Simulation summary

D022 TaAl3 (cell and coordinates from the r²SCAN meta-GGA) was studied in r2SCAN + SOC + Boltzmann transport with a constant mean free path (remark: the same calculation in r2SCAN missed its lab check; the mean Hall coefficient's sign depends on the scattering that is assumed), where its ordinary R_H (B ∥ a, B → 0, 295 K) equals -19.6 ×10⁻¹⁰ m³/C, its ordinary Hall coefficient R_0 in the low-field limit (T = 295 K, H ∥ c, negative for electrons) equals 47.2 ×10⁻¹⁰ m³/C and its ordinary ⟨R_H⟩ (295 K, B → 0, orientation average) equals 2.71 ×10⁻¹⁰ m³/C.

o-RuZrP (geometry optimized at the r²SCAN level, axis convention b < a < c) was studied in r2SCAN + Boltzmann transport with a constant relaxation time (remark: this method missed its lab check on Hall coefficients for a constant mean free path), where its ordinary R_H (B ∥ a, B → 0, 295 K) equals -0.876 ×10⁻¹⁰ m³/C, its ordinary Hall coefficient for B ∥ b and ω_cτ ≪ 1 at 295 K (R_H < 0 for electrons) equals 0.267 ×10⁻¹⁰ m³/C, its ordinary Hall coefficient R_0 in the low-field limit (T = 295 K, H ∥ c, negative for electrons) equals -0.500 ×10⁻¹⁰ m³/C and its ordinary ⟨R_H⟩ (295 K, B → 0, orientation average) equals -0.369 ×10⁻¹⁰ m³/C.

Within r2SCAN + Boltzmann transport with a constant relaxation time, cubic Laves phase Ir2Lu (cell and coordinates from the r²SCAN meta-GGA) (remark: this method missed its lab check on Hall coefficients for a constant mean free path; the mean Hall coefficient's sign depends on the scattering that is assumed) is found to have a weak-field ordinary Hall coefficient at 295 K of -2.29 ×10⁻¹⁰ m³/C.

AgYSi [P-62m, hexagonal] (cell and coordinates from the r²SCAN meta-GGA) was studied in r2SCAN + Boltzmann transport with a constant mean free path (remark: this method missed its lab check; the bands' parts of the mean Hall coefficient nearly cancel, so unequal scattering could change even its sign; so anisotropic that a polycrystal's value can lie far from the mean), where its ordinary R_H (B ∥ a, B → 0, 295 K) equals -51.3 ×10⁻¹⁰ m³/C, its ordinary Hall coefficient R_0 in the low-field limit (T = 295 K, H ∥ c, negative for electrons) equals 83.6 ×10⁻¹⁰ m³/C and its ordinary ⟨R_H⟩ (295 K, B → 0, orientation average) equals -6.33 ×10⁻¹⁰ m³/C.

Within PBEsol + Boltzmann transport with a constant mean free path, Pd3Ca2Ge [R-3m, rhombohedral] (cell and coordinates from the r²SCAN meta-GGA) (remark: the same calculation in r2SCAN missed its lab check; a component's sign depends on the scattering that is assumed) is found to have an ordinary R_H (B ∥ a, B → 0, 295 K) of -4.03 ×10⁻¹⁰ m³/C, an ordinary Hall coefficient R_0 in the low-field limit (T = 295 K, H ∥ c, negative for electrons) of 0.599 ×10⁻¹⁰ m³/C and an ordinary ⟨R_H⟩ (295 K, B → 0, orientation average) of -2.49 ×10⁻¹⁰ m³/C.

Within PBEsol + Boltzmann transport with a constant relaxation time, Ca2Zn3Sn6 [Cmcm] (r2SCAN structure, axes c < a < b) (remark: the same calculation in r2SCAN missed its lab check on Hall coefficients for a constant mean free path; the mean Hall coefficient's sign depends on the scattering that is assumed) is found to have an ordinary R_H (B ∥ a, B → 0, 295 K) of 13.5 ×10⁻¹⁰ m³/C, an ordinary Hall coefficient for B ∥ b and ω_cτ ≪ 1 at 295 K (R_H < 0 for electrons) of -2.41 ×10⁻¹⁰ m³/C, an ordinary Hall coefficient R_0 in the low-field limit (T = 295 K, H ∥ c, negative for electrons) of 10.4 ×10⁻¹⁰ m³/C and an ordinary ⟨R_H⟩ (295 K, B → 0, orientation average) of 7.15 ×10⁻¹⁰ m³/C.

AuPb2 [I4/mcm] (r2SCAN structure) was studied in r2SCAN + Boltzmann transport with a constant mean free path (remark: this method missed its lab check; the bands' parts of the mean Hall coefficient nearly cancel, so unequal scattering could change even its sign), where its ordinary R_H (B ∥ a, B → 0, 295 K) equals -2.07 ×10⁻¹⁰ m³/C, its ordinary Hall coefficient R_0 in the low-field limit (T = 295 K, H ∥ c, negative for electrons) equals 1.36 ×10⁻¹⁰ m³/C and its ordinary ⟨R_H⟩ (295 K, B → 0, orientation average) equals -0.923 ×10⁻¹⁰ m³/C.

Within HSE06 + Boltzmann transport with a constant mean free path, IrSrGe3 [I4mm, tetragonal] (cell and coordinates from the r²SCAN meta-GGA) (remark: the same calculation in r2SCAN missed its lab check; the mean Hall coefficient's sign depends on the scattering that is assumed) is found to have an ordinary R_H (B ∥ a, B → 0, 295 K) of -0.335 ×10⁻¹⁰ m³/C, an ordinary Hall coefficient R_0 in the low-field limit (T = 295 K, H ∥ c, negative for electrons) of 0.871 ×10⁻¹⁰ m³/C and an ordinary ⟨R_H⟩ (295 K, B → 0, orientation average) of 0.067 ×10⁻¹⁰ m³/C.

C15 Pt2Sr (cell and coordinates from the r²SCAN meta-GGA) was studied in LAK + Boltzmann transport with a constant mean free path (remark: the same calculation in r2SCAN missed its lab check; the mean Hall coefficient's sign depends on the scattering that is assumed), where its weak-field ordinary Hall coefficient at 295 K equals -2.04 ×10⁻¹⁰ m³/C.

CsCl-type PdCa [Pm-3m, cubic] (cell and coordinates from the r²SCAN meta-GGA) was studied in r2SCAN + SOC + Boltzmann transport with a constant mean free path (remark: the same calculation in r2SCAN missed its lab check), where its weak-field ordinary Hall coefficient at 295 K equals -1.08 ×10⁻¹⁰ m³/C.

Al2BaSi2 [Cmcm, orthorhombic] (geometry optimized at the r²SCAN level, axis convention a < c < b) was studied in r2SCAN + Boltzmann transport with a constant mean free path (remark: this method missed its lab check), where its ordinary R_H (B ∥ a, B → 0, 295 K) equals 0.243 ×10⁻¹⁰ m³/C, its ordinary Hall coefficient for B ∥ b and ω_cτ ≪ 1 at 295 K (R_H < 0 for electrons) equals -28.0 ×10⁻¹⁰ m³/C, its ordinary Hall coefficient R_0 in the low-field limit (T = 295 K, H ∥ c, negative for electrons) equals -6.87 ×10⁻¹⁰ m³/C and its ordinary ⟨R_H⟩ (295 K, B → 0, orientation average) equals -11.5 ×10⁻¹⁰ m³/C.

Zn3Au6Sr2 [R-3c, rhombohedral] (cell and coordinates from the r²SCAN meta-GGA) was studied in PBEsol + Boltzmann transport with a constant mean free path (remark: the same calculation in r2SCAN missed its lab check; the mean Hall coefficient's sign depends on the scattering that is assumed), where its ordinary R_H (B ∥ a, B → 0, 295 K) equals -2.63 ×10⁻¹⁰ m³/C, its ordinary Hall coefficient R_0 in the low-field limit (T = 295 K, H ∥ c, negative for electrons) equals 2.84 ×10⁻¹⁰ m³/C and its ordinary ⟨R_H⟩ (295 K, B → 0, orientation average) equals -0.811 ×10⁻¹⁰ m³/C.